Formula, Space group, Case, Theory, Remark, Formation energy [eV]
Pd2O3, Cmmm, "neutral Pd vacancy (site 2 of 3), 30-atom cell, Pd-rich", DFT (PBEsol), -, 3.17
titanium tungsten molybdenum sulfide (Ti₂WMoS₈), Imm2, "neutral H at an interstitial site, 24-atom cell, from the pure elements", r2SCAN+rVV10, doubtful: it includes the strain energy of another functional's geometry, 0.07
manganese palladium phosphide (MnPdP), P4/nmm, "neutral Pd vacancy, 24-atom cell, from the pure elements", LAK, doubtful: it includes the strain energy of another functional's geometry, 0.73
In₃BN₄, P-43m, "neutral B vacancy, 64-atom cell, from the pure elements", r2SCAN-L, doubtful: it includes the strain energy of another functional's geometry, 5.90